Computed values

Co2WN3 (space group Imm2) by r²SCAN -> mass density 8.40 g/cm3, formation energy ΔE_cp relative to the most competing phases 96 meV atom⁻¹, cohesive energy 5.44 eV/atom, density of states at the Fermi level 0.22 per eV per atom
ScWC2 (space group Pnma), (101) surface by r²SCAN -> workfunction 2.77 eV
Li₂Mg₃W₅N₁₀ (space group Cmcm) by r²SCAN -> volume 9.6 Å3/atom
Ca₈Ga₁₂O₂₅(O₂) (space group Cmm2) by HSE06 -> E_f -2.31 eV/atom
Pd₄AuHg₃ (space group P4/mmm) by r²SCAN -> bulk modulus B_0 139 GPa
MgAl₂GeSb₄ (001) surface (space group I4̄2m) by r²SCAN+rVV10 (remark: may be polar) -> surface energy γ 0.78 J/m^2
Y₂₃AgAl₈O₄₈ (space group P1) by r²SCAN -> mass density 4.99 g/cm3
MgRuAl₂ (space group P4/mmm) by r²SCAN -> E_f -0.42 eV/atom